Simulation summary

formula  symmetry  system  theory  remark  result
monoclinic hafnium oxide  P21/c, no. 14  interstitial fluorine atom (F_i), charge -1, atom: Hf with 7 O at 2.05 to 2.29 Å and 1 F at 2.14 Å, 2.1 Å from the defect  r2SCAN ΔSCF  such values missed their lab check, which had only other elements; the frozen core may make Hf's shifts 10 to 20% too large  ΔEB(Hf 4f) relative to the perfect crystal -0.18 eV; initial-state contribution to the Hf 4f core-level shift relative to the perfect crystal -0.16 eV; screening contribution to the Hf 4f binding-energy shift with respect to the pristine crystal -0.02 eV
amorphous Ta2O5 with 4.7 OH/nm²  -  reaction O-[C4H12NSi]* + MoO2Cl2 → O-MoO2Cl* + [C4H12NSi]Cl at a full inhibitor layer of bis(dimethylamino)dimethylsilane (bound by SiMe2(NMe2)2 + H* → SiC4H12N* + C2H7N; 3.1 per nm²), less one molecule per cell,, 10 Pa gas pressure, 1.27 nm² cell  transition-state theory on rev-vdW-DF2//r2SCAN+rVV10  not checked against measurements; one patch of a glass that a learned potential made; the slab has a lower form; with estimated vibrations  base-10 logarithm of the per-site net rate in s⁻¹ at 250 °C, assuming no competing reactions -12.1; base-10 logarithm of the per-site net rate in s⁻¹ at 400 °C, assuming no competing reactions -9.6; base-10 logarithm of the per-site net rate in s⁻¹ at 550 °C, assuming no competing reactions -7.9
amorphous In-Ga-Zn oxide (In:Ga:Zn = 1:1:2)  -  O atom (bonded to 2 In and 2 Zn; 3.18 Å from the defect) at interstitial H (charge +1; as a hydroxyl; nearest metals Zn at 2.2 Å, Zn at 2.5 Å, In at 2.6 Å, In at 2.8 Å and In at 2.8 Å)  HSE06 on r2SCAN geometries  such values missed their lab check; a learned potential made the glass  C_Q(¹⁷O) -3.53 MHz
amorphous InGaZnO4 (cooled at 3 K/ps)  -  O atom (bonded to 3 In and 1 Zn at 1.99 to 2.36 Å), defect-free, quenched sample 3  r²SCAN  such values missed their lab check; a learned potential made the glass  C_Q(¹⁷O) 3.18 MHz; quadrupolar asymmetry 0.07
densified amorphous SiO2  -  one NO molecule, at one cell's bottleneck, in a ring of 8 Si and 8 O atoms, centred 2.05 Å from the nearest atom of the undisturbed glass, closest contact O to O 2.46 Å, at the transition state  r2SCAN+rVV10  the glass is a bond-switching model; the search can miss sites where the gas takes an electron or reacts  highest harmonic frequency of the guest (host atoms fixed) 1970 cm⁻¹; harmonic wavenumber ν̃ of the 2nd highest guest mode in a rigid glass matrix 340 cm⁻¹; 3rd highest harmonic normal-mode frequency of the gas species with the glass network fixed 270 cm⁻¹; 4th highest harmonic vibrational wavenumber of the guest in the rigid glass 210 cm⁻¹; 5th highest harmonic vibrational wavenumber of the guest in the rigid glass 200 cm⁻¹
gas-phase reaction Zr(MeCp)Me3 → Zr(MeCp)Me2 + Me  -  -  a collision-limit estimate on ωB97M-V//PBE0-D3(BJ)  not checked against measurements  upper limit of log10 k∞ (k∞ in s⁻¹) at 200 °C -15.1; upper limit of log10 k∞ (k∞ in s⁻¹) at 300 °C -9.3; upper limit of log10 k∞ (k∞ in s⁻¹) at 400 °C -5.2
amorphous In-Zn-O with In:Zn = 1:1  -  O atom (bonded to 3 In and 1 Zn; 3.94 Å from the defect) at an O vacancy (charge +2; the missing O was bonded to 1 In and 3 Zn; nearest metals Zn at 1.9 Å, In at 2.1 Å, Zn at 2.2 Å, Zn at 3.1 Å and Zn at 3.2 Å)  LAK on r2SCAN geometries  such values missed their lab check; a learned potential made the glass  C_Q(¹⁷O) -2.44 MHz
third intermediate in the aqueous cleavage of the In-O bond of In(OH)2(H2O)-OZn(OH)(H2O)2 (a cluster model of an oxide of In, Ga, Zn or Sn, such as IGZO or ITO) by HF2⁻  -  3 further explicit waters, etchant at 1 mol/L, a path on which the metal first binds the new group; at this point: with the bond whole and a new group other than water on the metal  B3LYP-D4/C-PCM  -  In(central)–O(leaving) bond length 2.442 Å
wz-AlN:Be,Sn with 8.33% Be and 8.33% Sn as percentages of all cation sites  -  zero pressure, one Al40Be4Sn4N48 SQS  r2SCAN+rVV10  this method missed its lab check  piezoelectric coupling coefficient kt^2 7.3 %
diamond cubic Si  Fd-3m  Mn on Si's site, charge +1, spin 1, about Td symmetry, nucleus: Si with 4 Si at 2.36 Å, 7.69 Å from the atom with the most spin, mean of 12 alike  r2SCAN on HSE06 geometries  may be spin-contaminated; the isotropic part lacks core polarization  isotropic part of the ²⁹Si hyperfine tensor 1.48 MHz; ²⁹Si anisotropic hyperfine parameter b (with A∥ = a + 2b) 0.69 MHz
gallium nitride  -  vacancy on the gallium sublattice complexed with a vacancy on the nitrogen sublattice (V_Ga–V_N), charge +3, spin 3/2, about Cs symmetry, nucleus: N with 4 Ga at 1.93 to 1.96 Å, 2.99 Å from the atom with the most spin, mean of 2 alike  HSE06  a state with opposed spins is lower; the ground state is unsure  PAW-sphere p spin population of the atom 0.031 electrons
MoO2Cl_ads → MoOCl_ads + O_ads on silicon-terminated tetragonal MoSi2(112)  -  -  RPBE//rev-vdW-DF2  this method puts whole depositions too far uphill; the surface itself rearranges  ΔrE for separately adsorbed species -0.04 eV
CH3CHC adsorbed on Mo(321)  -  -  r2SCAN+rVV10//rev-vdW-DF2  the same calculation in rev-vdW-DF2 missed its lab check  formation energy ΔEf with respect to gaseous CH4 and H2 1.70 eV
the gas-phase dissociative electron attachment e⁻ + ZrCl(OMe)2 → ZrCl(OMe)⁻ + OCH3  -  -  r2SCAN-D4//ωB97X-D3(BJ)  not checked against measurements  thermochemical threshold at 0 K 4.25 eV
the gas-phase reaction HfI → Hf + I  -  -  a collision-limit estimate on ωB97M(2)//PBE0-D3(BJ)  not checked against measurements; spin-orbit coupling is treated only roughly  upper limit of log10 k∞ (k∞ in s⁻¹) at 200 °C -19.8; upper limit of log10 k∞ (k∞ in s⁻¹) at 300 °C -13.8; upper limit of log10 k∞ (k∞ in s⁻¹) at 400 °C -9.6
gas-phase dissociative ionization e⁻ + B(vinyl)Cl2 → BCl2⁺ + C2H3 + 2 e⁻  -  -  CCSD(T)//ωB97X-D3(BJ)  not checked against measurements  thermochemical threshold at 0 K 12.31 eV
SiO2 film on the Si(001) substrate in model 3  -  Si atom (bonded to 2 O at 1.65 to 1.66 Å and 2 Si at 2.32 to 2.35 Å; 0.7 Å from the defect's centre; 0.9 Å into the Si from the interface) at a regular Si-Si bond with added H (charge -1; 0.5 Å into the Si from the interface) in a stack  r2SCAN ΔSCF on HSE06 geometries  atoms' shifts narrowly missed their lab check; one small model of the interface; the passivant doesn't stay bonded at the defect; the named bond stays whole, and another breaks; the frozen core made Si's shifts 12% too large in test molecules  ΔEB(Si 2p) referenced to the mean EB inside the Si without the defect 1.34 eV
the reaction CHNC* → CH* + CN* on Ni(111)  -  -  RPBE//rev-vdW-DF2  -  activation energy from the adsorbed reactant 0.38 eV
Ta(CH2)* → Ta* + CH2* on the Al-terminated (110) surface of Al3Ta  -  -  harmonic transition-state theory on r2SCAN+rVV10//rev-vdW-DF2  the same calculation in rev-vdW-DF2 missed its lab check on barriers; the saddle has no imaginary mode on a rigid slab  log10(kf/s⁻¹) at 200 °C -4.9; log10(kf/s⁻¹) at 300 °C -2.0; log10(kf/s⁻¹) at 400 °C 0.1; 300 °C reverse rate constant per site at unit coverages, log10(k/s⁻¹) 6.1
gas-phase reaction AuCl(PF3) → AuCl + PF3  -  -  ωB97M-V//PBE0-D3(BJ)  this method missed its lab check  ΔH_diss(298 K) of the bond 208.7 kJ mol⁻¹; ΔG (298 K, 1 bar) 161 kJ mol⁻¹; ΔG (500 K, 1 bar) 127 kJ mol⁻¹; ΔG (700 K, 1 bar) 94 kJ mol⁻¹
bare TiN(100)  -  reaction MoO2Cl2 → MoO2Cl* + Cl* at a full inhibitor layer of CF3COOH (bound by CF3COOH → C2O2F3* + ½ H2; 5.6 per nm²), 1.78 nm² cell  r2SCAN+rVV10  its electronic state is in doubt  QTAIM charge of the reacting Ti atom at the transition state 2.04 e; QTAIM charge of the reacting Mo atom at the transition state 2.38 e; QTAIM charge of the reacting Cl atom at the transition state -0.57 e
reaction W(N(CH3)2)2* + H* → W(N(CH3)2)* + HN(CH3)2* on Si-terminated tetragonal WSi2(112)  -  -  r2SCAN+rVV10//rev-vdW-DF2  this method puts whole depositions too far uphill  ΔrE for separately adsorbed species 0.48 eV
bare W(110) slab  -  reaction Hf(NEtMe)4 → C12H31HfN4* + H* (by C-H scission; Hf(NEtMe)4 = tetrakis(ethylmethylamido)hafnium) at a full inhibitor layer of trimethoxy(propyl)silane (bound by Si(nPr)(OMe)3 → SiC5H13O2* + CH2O* + ½ H2; 2.0 per nm²), in-plane cell area 1.48 nm²  r2SCAN+rVV10  an unconfirmed saddle; the inhibitors move aside, over an unknown barrier  QTAIM charge of the reacting W atom at the transition state 0.33 e; QTAIM charge of the reacting C atom at the transition state 0.49 e; QTAIM charge of the reacting H atom at the transition state -0.29 e
tantalum disilicide  P6222, no. 180  substitutional B (B_Ta) in the off-centre configuration  RPBE  not checked against measurements  formation energy relative to the most stable B site in the extreme Ta-rich limit, where a native defect has zero formation energy 5.22 eV; formation energy relative to the most stable B site in the extreme Si-rich limit, where a native defect has zero formation energy 0.16 eV; relative formation energy of B (most stable site = 0) at chemical potentials midway between the two limits 2.40 eV
platinum  Fm-3m, no. 225  substrate-free layer, 0.68 nm thick, parallel to the (111) plane, 3 atomic layers thick, [1-21] transport direction, T = 300 K  PBEsol + non-self-consistent spin-orbit coupling  not checked against measurements  width-normalised ballistic conductance for a chemical potential shift of -0.2 eV 14.0 G₀/nm; width-normalised ballistic conductance for a chemical potential shift of -0.1 eV 14.1 G₀/nm; width-normalised ballistic conductance for a chemical potential shift of +0.1 eV 13.3 G₀/nm; width-normalised ballistic conductance for a chemical potential shift of +0.2 eV 13.7 G₀/nm
ZrCl(OH)2⁻ formation by electron attachment to gas-phase ZrCl2(OH)2 with loss of a neutral chlorine atom  -  -  CCSD(T)//ωB97X-D3(BJ)  not checked against measurements  thermochemical threshold at 0 K 4.32 eV
atomic hydrogen adsorbed on rhodium (111) with CH preadsorbed at 4.0 per nm²  -  slab cell with a surface area of 1.01 nm²  rev-vdW-DF2  -  net QTAIM charge on the adsorbate -0.15 e; work function shift upon adsorption 0.00 eV; highest harmonic wavenumber of the adsorbate 1154 cm⁻¹
isolated Si⁰–Ga⁰ atom pair  -  ΔE = E_pair − ΣE_atom, lowest electronic state identified  scalar-relativistic ωB97M-V  not checked against measurements  interaction potential at an internuclear distance of 0.2 Å 8278.2 eV; interaction potential at an internuclear distance of 0.25 Å 5187.7 eV; interaction potential at an internuclear distance of 0.3 Å 3390.8 eV; interaction potential at an internuclear distance of 0.35 Å 2286.0 eV; interaction potential at an internuclear distance of 0.4 Å 1591.9 eV; interaction potential at an internuclear distance of 0.45 Å 1147.6 eV
interstitial B at the Σ7 (321)[-111] symmetric tilt grain boundary in CsCl-type NiAl  -  3.26 solute atoms per nm²  r2SCAN + Landauer transport  this method missed its lab check on pure metals' clean boundaries; may not be converged  solute contribution to the specific grain boundary resistance -0.072 fΩ m²; area-specific resistance 0.667 fΩ m²; average electron reflection coefficient 41.2 %; specific Landauer conductance (per unit area) 0.6166 ×10¹⁵ S/m²
splitting of the silicon model compound SiH2(OH)-SiH2OH at the Si-Si bond by the HF2⁻ anion in water  -  microsolvated by 3 extra waters, 1 mol/L etchant, associative route  B3LYP-D4/C-PCM  this method missed its lab check  Gibbs free energy rise ΔG (25 °C, between the two barrier-defining points of ωB97M-V) 81.4 kJ mol⁻¹
gaseous BCl2⁺  -  singlet, cation of: boron dichloride  ωB97X-D3(BJ)  -  zero-point energy correction 0.169 eV
amorphous In2O3 (a-In2O3)  -  mean spectrum of 8 random O atoms, pristine, quenched model 3, 1 eV broadening, energies calibrated against the measured ZnO peak  LAK with a full core hole on r2SCAN geometries  not checked against measurements; a learned potential made the glass  cross section at the 1st of 2 maxima in the O K-edge NEXAFS spectrum 0.97 Mb; O K-edge XAS peak cross-section (peak 2 of 2) 0.64 Mb